When a neutral O monovacancy in triclinic GaO₆Sc₃ in P1, no. 1 is calculated with r2SCAN, the change in total supercell magnetisation on introducing a vacancy is 0.00 μB.
We ran RPBE on the (201) surface plane of monoclinic Fe₂Pd₅ in C2/c, no. 15 and found that its energy of oxygen adsorption with the revised Perdew–Burke–Ernzerhof (RPBE) functional is -0.05 eV.
When orthorhombic BiMg₇O₄₈Ta₁₆ in Fmmm, no. 69 is calculated with HSE06, the density is 8.01 g cm⁻³ and the decomposition energy ΔE_d (compound minus competing phases) is 45 meV/atom.
When tetragonal CdCu₇In₈Te₁₆ in I-4, no. 82 is calculated with HSEsol, the E_form is -0.37 eV atom⁻¹.
When the (121) surface plane of orthorhombic Fe₄Ge₄Zr₃ in Immm, no. 71 is calculated with RPBE, the energy of oxygen adsorption with the revised Perdew–Burke–Ernzerhof (RPBE) functional is -1.649 eV.
We ran r2SCAN on a neutral Cu vacancy in BaCu4S4 in P-3m1 and found that its change in total supercell magnetisation on introducing a vacancy is 0.00 μB.
We ran r2SCAN on triclinic Bi₁₂In₃NiO₂₈ in P1, no. 1 and found that its density is 8.78 g cm⁻³, its decomposition energy ΔE_d (compound minus competing phases) is 51 meV/atom and its cohesive energy is 3.93 eV atom⁻¹.
We ran r²SCAN+rVV10 on monoclinic AgAs₁₆Ba₁₂Na₁₅ in Cm, no. 8 and found that its G is 25 GPa and its elastic modulus (E) is 61 GPa.